Calculations on Cl replacing Se in MoNbS2Se2 (space group P-6m2) (site fraction 1/8) with GGA-PBE (remark: doubtful: it includes the strain energy of another functional's geometry) yield a substitution energy of -1.10 eV.
With GGA-PBE, we obtain for Ag replacing Cu in RbCuO (space group I4/mmm) (site fraction 1/12) (remark: doubtful: it includes the strain energy of another functional's geometry) a substitution energy of 0.55 eV.
Calculations on Cr replacing Mo (site 3 of 4) in ordered MoS1.75Se0.25 (space group Pm) (site fraction 1/8) with MACE-MPA-0+D3(BJ) (machine-learned potential) yield a substitution energy of 1.38 eV.
Calculations on As replacing Se in SnGe2SeTe2 (space group P3m1) (site fraction 1/4) with rev-vdW-DF2 yield a substitution energy of 0.86 eV.
Calculations on P replacing Si in ordered Sn0.125Ge0.75Si0.125 (space group P3m1) (site fraction 1/4) with GGA-PBE yield a substitution energy of 0.24 eV.
With MACE-MPA-0+D3(BJ) (machine-learned potential), we obtain for O substituting for N (site 2 of 2) in In3NP2 (space group Pm) (1 in 4) a substitution energy of -2.49 eV.
Calculations on Si substituting for Ga (next to 2 As and 2 P) in Ga2Al2As3P (space group Pm) (1 in 8) with PET-OMat-S (machine-learned potential) yield a substitution energy of 1.05 eV.
With SevenNet-l3i5 (machine-learned potential), we obtain for Sb replacing Te in Ti2CTe2 (space group I4/mmm) (site fraction 1/10) (remark: doubtful: it includes the strain energy of another functional's geometry) a substitution energy of 1.40 eV.
Calculations on Ag replacing Pt in Mo6PtAl (space group Pm-3) (site fraction 1/4) with GGA-PBEsol yield a substitution energy of 2.16 eV.
With GGA-PBE, we obtain for Cu substituting for Zn in SrZn2Sb2 (space group P-3m1) (1 in 12) a substitution energy of 0.51 eV.
Calculations on Bi replacing Pb (site 2 of 2) in Pb2SnI6 (space group P3m1) (site fraction 1/8) with PBE+D3(BJ) yield a substitution energy of 1.81 eV.
Calculations on Mn at a substitutional site in alpha-W (site fraction 1/32) with PET-OMat-S (machine-learned potential) yield a substitution energy of 0.62 eV.
Calculations on Pb replacing Al (site 2 of 3) in Mg5Al3 (space group Amm2) (site fraction 1/24) with GGA-PBE yield a substitution energy of 0.14 eV.
Calculations on Hf replacing Ba in Ba3N (space group P6_3/mcm) (site fraction 1/18) with PET-OMAD-S (machine-learned potential) yield a substitution energy of -0.33 eV.
Calculations on Fe replacing Ga (next to 4 P) in Ga3P2As (space group P3m1) (site fraction 1/12) with MACE-MPA-0 (machine-learned potential) yield a substitution energy of 1.50 eV.
Calculations on Ti replacing vanadium in AlB2-type VB2 (site fraction 1/8) with SevenNet-0 (machine-learned potential) yield a substitution energy of -1.04 eV.
With DFT-LDA, we obtain for Br replacing Se (next to 3 W) in TaWS2Se2 (space group P3m1) (site fraction 1/8) (remark: doubtful: it includes the strain energy of another functional's geometry) a substitution energy of 0.12 eV.
Calculations on Ti replacing Nb in TaNb2C3 (space group P-3m1) (site fraction 1/8) with r2SCAN meta-GGA yield a substitution energy of -0.91 eV.
With GGA-PBEsol, we obtain for Br replacing Se in Mg2HgS2Se (space group P3m1) (site fraction 1/4) a substitution energy of 0.35 eV.
With r2SCAN meta-GGA, we obtain for Al replacing Si in ZrSiC2 (space group R3m) (site fraction 1/7) a substitution energy of 0.67 eV.
With GGA-PBE, we obtain for C substituting for N in CaN2 (space group I4/mmm) (1 in 16) a substitution energy of 0.00 eV.
Calculations on Bi replacing Ti in TiHfCN (space group I-4m2) (site fraction 1/8) with r2SCAN meta-GGA yield a substitution energy of 7.85 eV.
Calculations on vanadium replacing Sc in rock-salt ScN (site fraction 1/16) with GGA-PBEsol yield a substitution energy of 1.94 eV.
Calculations on Sb substituting for Se (site 2 of 4) in RbKSe3 (space group P1) (1 in 18) with PBE+D3 (remark: doubtful: it includes the strain energy of another functional's geometry) yield a substitution energy of 1.27 eV.